Computed values

TmCuZnS$_3$ (space group P-1) | HSE06 (remark: 4f levels left out) | calculated band gap 2.9 eV
PbAs$_2$O$_6$ (space group P6$_3$/mcm), temperature: 300 | r2SCAN | lattice thermal conductivity in its best direction at 300 K by the Boltzmann equation in r2SCAN 11.88 W/(m K) | mean lattice thermal conductivity with one isotope of each element at 300 K by the Boltzmann equation in r2SCAN 9.32 W/(m K) | share of the heat-carrying phonons' scattering that is by four-phonon collisions at 300 K by the Boltzmann equation in r2SCAN 5.6 % | free path beyond which half of the heat is carried at 300 K by the Boltzmann equation in r2SCAN 15.5 nm | lattice thermal conductivity along a at 300 K by the Boltzmann equation in r2SCAN 11.88 W/(m K) | lattice thermal conductivity along b at 300 K by the Boltzmann equation in r2SCAN 11.88 W/(m K)
GaSiSe (space group P-3m1) | r2SCAN+D4 | shear modulus 25 GPa | Young's modulus 61 GPa
HgSe$_2$ (space group P3$_1$21), temperature: 300 | derived from AMSET without the carriers' screening of phonons (r2SCAN's bands fitted to HSE06's, with spin-orbit coupling), and from the phonons' Boltzmann equation (r2SCAN+rVV10) | peak figure of merit with electrons at 600 K for the lattice scaled from 300 K 1.20
CsSmW$_2$O$_8$ (space group C2/c) | r2SCAN+rVV10 (remark: 4f moments left out) | magnetic moment 0.0 μB per atom
BaBe$_5$ (space group P6/mmm) | PBEsol | density 3.65 g/cm³ | energy above competing phases 436 meV/atom | states at Fermi level 0.37 per eV per atom
LiB$_3$O$_2$N$_2$ (space group P2$_1$/m) | HSE06 | formation energy -1.8 eV per atom
RhIrSe3 (space group P21/c) | r2SCAN+rVV10 | shear modulus 78 GPa | Young's modulus 200 GPa
Cs$_2$HgSiTe$_4$ (space group C2) | r2SCAN+rVV10 | density 5.17 g/cm³ | energy above competing phases 11 meV/atom | cohesive energy 2.80 eV/atom
Li$_2$CrO$_3$ (space group C2/m) | r2SCAN+U | share of the positive part of the expansion at 300 K that modes with a negative Grüneisen parameter cancel, by r2SCAN+U 0.00 %
Tl4In8SnSi2Te19 (space group C2) | r2SCAN+rVV10 | bulk modulus 19 GPa
CoBe4Al (space group P-6m2) | r2SCAN | formation energy -0.2 eV per atom
ZnAl$_3$As$_3$Se (space group R3m), temperature: 300 | Boltzmann equation in PET-MAD, on a structure that the potential relaxed and DFT didn't | share of the lattice thermal conductivity that is tunnelling between modes at 300 K by the Boltzmann equation in a learned potential 0.82 % | share of the heat-carrying phonons' scattering that is by four-phonon collisions at 300 K by the Boltzmann equation in a learned potential 9.0 % | free path beyond which half of the heat is carried at 300 K by the Boltzmann equation in a learned potential 196.6 nm | lattice thermal conductivity along a at 300 K by the Boltzmann equation in a learned potential 20.12 W/(m K) | lattice thermal conductivity along b at 300 K by the Boltzmann equation in a learned potential 20.12 W/(m K) | lattice thermal conductivity along c at 300 K by the Boltzmann equation in a learned potential 17.72 W/(m K)
CaMg$_4$PdCd (space group Cmcm) | r2SCAN | volume 22 Å³ per atom
Ca$_6$CBi$_2$ (space group P4/mmm) | r2SCAN | shear modulus 34 GPa | Young's modulus 78 GPa
HgIn$_2$Te$_3$Se (space group P1) | HSE06 | calculated band gap 1.3 eV
Sc$_5$Pt$_2$Au$_3$Sn$_3$Bi$_2$ (space group Imm2), temperature: 300, bands: hse06, carriers: holes, doping: 19 | AMSET without the carriers' screening of phonons (r2SCAN's bands fitted to HSE06's, with spin-orbit coupling) | mobility of holes at 300 K by AMSET 634 cm²/(V s) | mobility of holes at 300 K by AMSET along the second-best axis 623 cm²/(V s) | share of polar phonons in the pure crystal's scattering of holes at 300 K 91 % | rate at which polar phonons scatter holes in the pure crystal at 300 K 6.6 per ps | mobility with 10¹⁹ holes per cm³ at 300 K by AMSET 300 cm²/(V s) | conductivity with 10¹⁹ holes per cm³ at 300 K by AMSET 481 S/cm
Pb$_2$Re$_2$O$_9$ (space group P-1) | HSE06 | calculated least direct gap 3.72 eV | calculated band gap with spin-orbit coupling 3.66 eV
(111)-oriented RbTlGa$_2$Te$_3$ surface (space group P2/m) | r2SCAN+rVV10 | surface energy 0.3 J/m²
(10-12)-oriented ScTiB$_4$ surface (space group P6/mmm) | r2SCAN | surface energy 2.9 J/m²
AlSi8S (space group P-3m1) | HSE06+D3 | volume 20 Å³ per atom
MgO2 (space group Pnnm) | r2SCAN | shear modulus 85 GPa | Young's modulus 212 GPa
ZnTiMoO$_6$ (space group R3) | r2SCANh | volume 12 Å³ per atom
Rb$_2$PbF$_6$ (rubidium hexafluoroplumbate(IV)) (space group P-3m1), (0001) surface plane | r2SCAN | surface energy 0.2 J/m²
Cu$_7$Co$_6$ScO$_{14}$ (space group R-3) | r2SCAN+U | magnetic moment 0.0 μB per atom
CuSnNb$_3$S$_6$ (space group P6$_3$) | r2SCAN | volume 20 Å³ per atom
cubic pyrochlore bismuth pyrotitanate | r2SCAN | formation energy -2.4 eV per atom
Li$_4$Mn$_2$As$_3$ (space group Imm2) | r2SCAN | volume 18 Å³ per atom
Bi$_2$P$_3$N$_7$ (space group P-42$_1$m), temperature: 300 | r2SCAN | lattice thermal conductivity in its best direction at 300 K by the Boltzmann equation in r2SCAN 4.15 W/(m K) | mean lattice thermal conductivity with one isotope of each element at 300 K by the Boltzmann equation in r2SCAN 3.62 W/(m K) | share of the heat-carrying phonons' scattering that is by four-phonon collisions at 300 K by the Boltzmann equation in r2SCAN 8.8 % | free path beyond which half of the heat is carried at 300 K by the Boltzmann equation in r2SCAN 6.1 nm | lattice thermal conductivity along a at 300 K by the Boltzmann equation in r2SCAN 4.15 W/(m K) | lattice thermal conductivity along b at 300 K by the Boltzmann equation in r2SCAN 4.15 W/(m K)
Be$_2$SeS (space group P-4m2) | r2SCAN | magnetic moment 0.0 μB per atom
(100)-oriented TaNbNi$_8$ surface (space group P4/m), without spin polarization | r2SCAN | surface energy 2.7 J/m²
Na$_4$Ag$_3$Al$_{10}$Si$_4$ (space group I4/mmm) | r2SCAN | formation energy -0.1 eV per atom